{"formula": "Cu", "sg": "Fm-3m", "case": "pair of substitutional Si and Cl atoms on the Cu sublattice, 108-site supercell, 3.09 Å apart, on lattice sites 2.53 Å apart, sharing no host neighbours", "xc": "DFT (r2SCAN)", "change in the relaxation volume on pairing [Å³]": 0.8, "largest displacement of a host atom [Å]": 0.18, "Bader charge of Si [e]": 0.09, "shortest Si-Cu distance [Å]": 2.41, "displacement of Si off the lattice site [Å]": 0.16, "Bader charge of Cl [e]": -0.61}